According to DFT (r2SCAN), Ca$_{14}$KB$_5$N$_{15}$ in P4/m has a density of 2.76 g/cm³, an energy above competing phases of 59 meV/atom, a cohesive energy of 4.96 eV/atom and a states at Fermi level of 0.12 per eV per atom.
According to r²SCAN+rVV10, MnMg$_2$N$_2$ in Immm has a density of 3.88 g/cm³, an energy above competing phases of 29 meV/atom and a cohesive energy of 4.18 eV/atom.